crystal & space group & system & theory & remark & result \\
\hline
hydroxylated monoclinic ZrO$_{2}$($\bar{1}$11) slab carrying 4.5 bridging OH groups per square nanometer & - & band of the Hf-Cl stretch of Cl bonded to Hf (mixed with the antisymmetric Zr-O stretch of O bonded to Hf and two Zr; one mode per cell) at the reacting site after the step O-H* + HfCl4 → O-HfCl3* + HCl, slab model with a cell area of 1.3 nm² & r²SCAN+rVV10 & not checked against measurements; the product may have lower forms; less sure, as it couples to atoms that were held & infrared intensity (per cell, field normal to the surface) 10 km/mol \\
Si$_{3}$H$_{8}$ on Si-terminated C54 TiSi$_{2}$(111) with a preadsorbed fluorine density of 15.4 × 10¹⁴ atoms/cm² & - & periodic surface cell of 1.36 square nanometres & rev-vdW-DF2 & this method missed its lab check on clean surfaces; the surface itself rearranges; the layer rearranges into a lower form than its reference; an adsorbed state may be short-lived; it may split as it lands; the layer has a lower arrangement that the search missed; may include a further rebuilding of the surface & adsorption energy (negative if bound) -0.32 eV \\
monoclinic hafnium(IV) oxide & P2$_{1}$/c & substitutional Pd on the Hf site, charge +1, spin 1/2, about C1 symmetry, nucleus: Hf with 7 O at 2.03 to 2.33 Å, 2.33 Å from the atom with the most spin & HSE06 & hardly checked against measurements for such a metal; the isotropic part lacks core polarization & isotropic ¹⁷⁷Hf hyperfine coupling a -12.5 MHz; axial ¹⁷⁷Hf hyperfine coupling b (A∥ = a + 2b) -0.60 MHz \\
C_Si substitutional defect near the SiO$_{2}$-on-4H-SiC polar-face interfaces (model 3) & - & site bonded to 3 C + 1 O, 0.8 Å into 4H-SiC from interface 1 on its Si face (0001) against SiO$_{2}$ & HSE06 & one site in one model; one charge is only metastable; this method missed its lab check; includes rebonding & vertical level above valence band of 4H-SiC (charge +1 to 0) 1.47 eV; relaxation energy after the vertical transition (charge +1 to 0) 1.56 eV; mass-weighted displacement ΔQ between the charge states (+1/0) 5.4 amu^½ Å \\
dimerized Si(100) (2×1) with a monolayer of F, one on each dimer atom & - & C atom (in CO2; bonded to 2 O, and to Si of the surface) of reacted CO2 (inserted into a surface Si-Si bond), areal coverage of 0.85 per square nanometer & PBEsol ΔSCF on r²SCAN+rVV10 geometries & other products may be lower; less sure, as electrons probably drifted into a level that the hole pulls down & core-level C 1s binding energy (from the vacuum level of the adsorbate-free surface, calibrated to one measured line) 293.52 eV \\
SiO$_{2}$(101) (α-cristobalite, 4.9 single silanols/nm²) & - & reaction Mg-O-H* + GaMe3 → Mg-O-GaMe2* + CH4 (next cycle's ligand exchange; following O-H* + MgCp2 → O-Mg(C5H5)* + CpH and then O-Mg(C5H5)* + H2O → O-Mg(OH)* + CpH; the grafted Mg is bonded to two O and one OH of the surface), computational cell spanning 1.63 nm^2 & transition-state theory on RPBE//r²SCAN+rVV10 & r2SCAN+rVV10 missed its lab check on barriers; a higher saddle may lie on the way; the starting surface has a lower form & log10 of the rate constant of crossing the barrier in s⁻¹ (from the adsorbed state, 400 °C) 3.3 \\
HF on Al/Ir-terminated IrAl(110) with 11.7 preadsorbed F atoms/nm² & - & periodic surface cell of 1.02 square nanometres & rev-vdW-DF2 & this method missed its lab check on clean surfaces; the surface itself rearranges; the layer rearranges into a lower form than its reference; may include a further rebuilding of the surface & adsorption energy (negative if bound) -0.63 eV; change in adsorption energy from the clean surface (positive if weaker) -0.36 eV \\
CH$_{3}$OH* → CH$_{3}$O* + H* on Ir(211) at a MeCp precoverage of 1.6 nm⁻² & - & periodic surface cell of 1.82 square nanometres & optB88-vdW//rev-vdW-DF2 & the same calculation in rev-vdW-DF2 missed its lab check on clean surfaces' barriers; the clean surface's cell may differ in width & energy of the transition state less that on the clean surface, both relative to the gas -0.01 eV \\
adsorbed AlI$_{2}$ on Al-terminated NiAl(100) & - & - & rev-vdW-DF2 & an adsorbate has partly split; some starts fell apart, so it may be short-lived & work function change on adsorption (one adsorbate per 1.0 nm²) 0.15 eV; highest harmonic wavenumber of the adsorbate 245 cm-1 \\
Mg-doped polar orthorhombic (Pca2_1) ZrO$_{2}$ with Mg on 3.12% of cation sites, compensating vacancies on 1.56% and uncompensated vacancies on 3.12% of the O sites & - & zero stress, one Zr$_{31}$MgO$_{61}$ SQS supercell, coherent switching path through the t-phase & LDA & not checked against measurements & switching barrier 40.4 meV per formula unit; energy of the reversed state relative to the start, with the dopants left in place 19.3 meV per formula unit; spontaneous polarization (half the charge switched along c) 52.2 μC/cm² \\
3C-carborundum & - & substitutional F on the C site, μ$_{tot}$(q = +2) = 1 μB, μ$_{tot}$(q = +1) = 0 μB & DD-r²SCAN & one vibration describes it poorly; such values missed their lab check & Huang Rhys factor (charge +2, from the geometry of charge +1) 37; effective phonon energy (charge +2, along the +2/+1 configuration coordinate) 26 meV; Huang Rhys factor (charge +1, from the geometry of charge +2) 14; effective phonon energy (charge +1, along the +2/+1 configuration coordinate) 36 meV \\
hexagonal La$_{2}$O$_{3}$(0001) hydroxylated to 10.0 OH groups/nm² & - & C atom (in C6H16N2Zr; bonded to 3 H and N; one of 2 alike) of the adsorbed product of the step O-H* + O-Zr(NEtMe)3* → (O)2Zr(NEtMe)2* + HNEtMe (earlier: Zr(NEtMe)4 binds at O-H and loses NEtMe as HNEtMe), areal coverage of 0.83 per square nanometer & r²SCAN on r²SCAN+rVV10 geometries & one of several forms of this termination; the surface is metastable, as it has a lower form; the product may have lower forms; a little less sure, as it converged slowly & Bader charge of C (with the core hole, counting its charge) -0.76 e; adsorbate's gain of Bader electrons with the core hole (which overstates the charge transfer) 0.14 \\
fluorinated α-Al2O3(0001), with 10.2 F per nm² & - & reaction Al* + 3 F* + 2 PEt3(g) → Al vacancy + AlF3(PEt3)2(g) at a top Al atom (originally bonded to 3 F and 3 O), in a rebuilt form of the surface, 1.37 nm² cell & RPBE//r²SCAN+rVV10 & not checked against measurements; the surface has many rebuilt forms, and lower ones may exist & overall reaction energy per atom removed 1.23 eV \\
gas-phase dissociation MnCp(CO)(SMe2) → MnCp(CO) + Me2S & - & - & B2GP-PLYP-D3(BJ)//ωB97X-D3(BJ) & not checked against measurements; spin-contaminated & bond dissociation energy at 0 K 0.81 eV \\
β-gallium sesquioxide & C2/m & substitutional Hg on the Ga site, charge -1, on the Ga site with 6 O at 1.94 to 2.07 Å, atom: O with 2 Ga at 1.80 Å and 1 Hg at 2.19 Å, 2.2 Å from the defect & HSE06 ΔSCF on r²SCAN geometries & such values missed their lab check & core-level O 1s binding-energy shift (relative to the same site in the perfect crystal) -1.00 eV; core-level O 1s binding-energy shift (relative to the mean over O's sites in the perfect crystal) -0.87 eV \\
N(CH$_{3}$)$_{3}$ release from AlH$_{3}$(N(CH$_{3}$)$_{3}$)* on Mo(110) precovered with 5.3 Br per nm², leaving AlH$_{3}$* and N(CH$_{3}$)$_{3}$* & - & periodic surface cell of 1.12 square nanometres & harmonic transition-state theory on r²SCAN+rVV10//rev-vdW-DF2 & the same calculation in rev-vdW-DF2 missed its lab check on clean surfaces' barriers; the layer rearranges into a higher form than its reference, and a lower one may exist; only an estimate, as no saddle converged; may be too fast, as any rise to the separated fragments isn't counted & log10 of the reaction probability per collision from the gas (300 °C, if the layer doesn't block it) 0.0 \\